First-principles data

Within r2SCAN, monoclinic B2F10HYb (P21/m) is found to have a nearest neighbours (H–F) of 0.96 Å, a nearest neighbours (B–F) of 1.35 Å and a nearest neighbours (Yb–F) of 2.12 Å. Within r2SCAN, orthorhombic Al14GaGe (Amm2) is found to have a nearest neighbours (Al–Ge) of 2.80 Å, a nearest neighbours (Al–Al) of 2.82 Å and a nearest neighbours (Ga–Al) of 2.82 Å. Within r2SCAN+U, monoclinic O6Sr2WY (C2/m) is found to have a nearest neighbours (W–O) of 1.92 Å, a nearest neighbours (Y–O) of 2.22 Å and a nearest neighbours (Sr–O) of 2.54 Å. Within r2SCAN, TlMn(SeO4)2 (C2/m) is found to have a nearest neighbours (Se–O) of 1.62 Å, a nearest neighbours (Mn–O) of 1.94 Å and a nearest neighbours (Tl–O) of 2.98 Å. Within r2SCAN+rVV10, monoclinic La4PSTe2 (P2/m) is found to have a nearest neighbours (La–P) of 2.94 Å, a nearest neighbours (La–S) of 2.96 Å and a nearest neighbours (La–Te) of 3.26 Å. Within r2SCAN+rVV10, tetragonal In4SbSe3 (I4/mmm) is found to have a nearest neighbours (In–Se) of 2.86 Å and a nearest neighbours (In–Sb) of 2.95 Å. Within r2SCAN, Ni12Zn3Ga (P4/mmm) is found to have a nearest neighbours (Ni–Ga) of 2.50 Å, a nearest neighbours (Ni–Ni) of 2.50 Å and a nearest neighbours (Ni–Zn) of 2.50 Å. Within r2SCAN+rVV10, triclinic C11H9CuN2O6P (P-1) is found to have a nearest neighbours (H–O) of 1.00 Å, a nearest neighbours (H–C) of 1.08 Å, a nearest neighbours (C–O) of 1.25 Å, a nearest neighbours (N–C) of 1.33 Å, a nearest neighbours (C–C) of 1.38 Å and a nearest neighbours (P–O) of 1.51 Å. Within r2SCAN+U, monoclinic O12P4V (C2/c) is found to have a nearest neighbours (P–O) of 1.45 Å and a nearest neighbours (V–O) of 1.88 Å. Within r2SCAN, tetragonal BaMgSn6 (P4/mmm) is found to have a nearest neighbours (Sn–Sn) of 2.87 Å, a nearest neighbours (Mg–Sn) of 3.19 Å and a nearest neighbours (Ba–Sn) of 3.71 Å. rhombohedral F6MnSr (R-3m) was studied in r2SCAN+U, where its nearest neighbours (Mn–F) equals 1.81 Å and its nearest neighbours (Sr–F) equals 2.67 Å. Within r2SCAN, monoclinic As4Hf2Ni2Pd2Ti (Pm) is found to have a nearest neighbours (Ni–As) of 2.36 Å, a nearest neighbours (Pd–As) of 2.48 Å, a nearest neighbours (Ti–As) of 2.49 Å and a nearest neighbours (Hf–As) of 2.69 Å. Within r2SCAN+U, monoclinic Ag2CuO4Pt (P2/m) is found to have a nearest neighbours (Cu–O) of 1.95 Å, a nearest neighbours (Pt–O) of 2.00 Å and a nearest neighbours (Ag–O) of 2.09 Å. tetragonal AlInScY (P4mm) was studied in r2SCAN, where its nearest neighbours (Sc–Al) equals 2.97 Å, its nearest neighbours (Sc–In) equals 3.05 Å and its nearest neighbours (Y–Al) equals 3.14 Å. rhombohedral Ba2MgO6Sb (R-3m) was studied in r2SCAN, where its nearest neighbours (Sb–O) equals 1.95 Å, its nearest neighbours (Mg–O) equals 2.05 Å and its nearest neighbours (Ba–O) equals 2.86 Å. triclinic C7H13N3O3 (P-1) was studied in r2SCAN+rVV10, where its nearest neighbours (H–O) equals 1.02 Å, its nearest neighbours (H–N) equals 1.04 Å, its nearest neighbours (C–H) equals 1.09 Å, its nearest neighbours (C–O) equals 1.26 Å and its nearest neighbours (C–N) equals 1.32 Å.